formula & system & theory & remark & work function of the bare surface [eV] \\
\hline
adsorbate-free Ir(111) surface & ordered monolayer of the amine C12H27N (R-NH2 → RNH2*, R = dodecyl), coverage 5.24 molecules nm⁻², 1 per surface cell & r2SCAN+rVV10 on rev-vdW-DF2 geometries & not checked against measurements & 5.64 \\